First-principles data

When N on O's site in HfZrO4 (Pc) (on the O site with 2 Hf + 2 Zr neighbours at a mean 2.19 Å, net spin 0 μB at charge +7 and 1 μB at charge +6, in a metastable form at charge +6) is calculated with HSE06 hybrid DFT (remark: it has rearranged away from the named sites; one charge is never the lowest (negative U); an unsure charge correction; a lower structure may be missing; from an extrapolated curve; such barriers missed their lab check, and real ones can be far lower), the classical capture barrier from the configuration-coordinate curves (electron capture at charge +7) is 0.20 eV and the Marcus capture barrier (electron capture at charge +7) is 0.13 eV.
When the complex formed by interstitial fluorine and lithium substituting for gallium in gallium(III) nitride (spin magnetic moments of 1 and 0 μB in charge states -2 and -3, respectively) is calculated with HISS (remark: the pair isn't bound at some charges; such barriers missed their lab check, and real ones can be far lower), the classical capture barrier from the configuration-coordinate curves (electron capture at charge -2) is 0.01 eV, the Marcus capture barrier (electron capture at charge -2) is 0.01 eV and the Marcus capture barrier (hole capture at charge -3) is 0.67 eV.
We ran HSE06 hybrid DFT on Sc on Si's site next to interstitial C in 4H-SiC (P63mc) (on the quasi-cubic site of Si, net spin 1 μB at charge 0 and 0 μB at charge -1, in a metastable form at charge -1) (remark: such barriers missed their lab check, and real ones can be far lower) and found that its classical capture barrier from the configuration-coordinate curves (electron capture at charge 0) is 0.14 eV, its Marcus capture barrier (electron capture at charge 0) is 0.12 eV and its Marcus capture barrier (hole capture at charge -1) is 0.94 eV.
We ran HISS on the complex formed by boron on a lattice site and gold on a lattice site in elemental silicon (spin magnetic moments of 1 and 2 μB in charge states +1 and 0, respectively) (remark: the spin is unsure; from an extrapolated curve; such barriers missed their lab check, and real ones can be far lower) and found that its classical capture barrier from the configuration-coordinate curves (electron capture at charge +1) is 2.30 eV and its classical capture barrier from the configuration-coordinate curves (hole capture at charge 0) is 0.11 eV.
We ran DD-r2SCAN on platinum substituting for titanium in rutile titania (P42/mnm) (spin magnetic moments of 1 and 0 μB in charge states +1 and 0, respectively) (remark: depends on the cell's size; the host also self-traps holes; from an extrapolated curve; such barriers missed their lab check, and real ones can be far lower) and found that its classical capture barrier from the configuration-coordinate curves (hole capture at charge 0) is 0.00 eV.
We ran r2SCAN meta-GGA on Si on Al's site in alpha-Al2O3 (R-3c) (net spin 0 μB at charge +1 and 1 μB at charge 0) (remark: one charge is never the lowest (negative U); from an extrapolated curve; such barriers missed their lab check, and real ones can be far lower) and found that its classical capture barrier from the configuration-coordinate curves (electron capture at charge +1) is 0.45 eV, its Marcus capture barrier (electron capture at charge +1) is 0.43 eV and its Marcus capture barrier (hole capture at charge 0) is 1.90 eV.
We ran r2SCAN meta-GGA on Zr on Si's site next to Zr on Si's site in α-quartz SiO2 (P3221) (net spin 1 μB at charge +1 and 0 μB at charge 0) (remark: it has rearranged away from the named sites; the pair isn't bound at some charges; from an extrapolated curve; such barriers missed their lab check, and real ones can be far lower) and found that its classical capture barrier from the configuration-coordinate curves (hole capture at charge 0) is 0.47 eV and its Marcus capture barrier (hole capture at charge 0) is 0.42 eV.
When rhenium substituting for aluminum in aluminium nitride (spin magnetic moments of 1 and 2 μB in charge states +3 and +2, respectively) is calculated with DD-r2SCAN (remark: from an extrapolated curve; such barriers missed their lab check, and real ones can be far lower), the classical capture barrier from the configuration-coordinate curves (hole capture at charge +2) is 0.00 eV.